According to DFT-PBEsol, the neutral Sn self-interstitial in tetragonal barium zirconium tin oxide (Ba₂ZrSnO₆) [P4/mmm] (periodic cell with 30 atoms) has a maximum atomic displacement in the host lattice of 0.792 angstrom. According to DFT-r2SCAN, the (0 1 0) face of orthorhombic vanadium chromium arsenide (VCrAs₂) [Pmc2₁] (18.5 Å thick) has a near-Fermi-level density of states (DOS, window half-width ≈ 0.2 eV) of 0.648 states/eV per atom. According to DFT-PBE, Heusler AlRu₂Ti(1 1 0) surface (8.5 Å thick) (remark: doubtful: it includes the strain energy of another functional's geometry) has a specific surface energy of 2.41 J/m². At the DFT-PBEsol level, orthorhombic ordered Mg₀.₅Cd₀.₅F₂(1 0 0) surface [Cmmm] (3.5 Å thick) shows a theoretical Eg of 2.96 eV. According to PBE+D3(BJ), an atomically thin sheet of rhombohedral ordered NiSe₀.₅Te₀.₅ [R3m] (3L) (remark: doubtful) has a work function Φ of 4.86 eV. According to DFT-r2SCAN, orthorhombic GePd₄Pt₂Si₂ [Amm2] (remark: doubtful: it includes the strain energy of another functional's geometry) has a ΔHf of -0.61 eV atom⁻¹. At the DFT-PBE level, γ-CuTi(0 0 1) surface [P4/nmm] (5.8 Å thick) shows a work function Φ of 4.17 eV. At the DFT-r2SCAN level, the neutral Al self-interstitial in orthorhombic indium gallium aluminum antimonide (InGa₂AlSb₄) [Pmm2] (-2.25% biaxial strain in the (100) plane ({100} in the parent tetragonal cell), 32-atom supercell) shows a theoretical gap between the highest occupied and lowest unoccupied levels of 0.000 eV.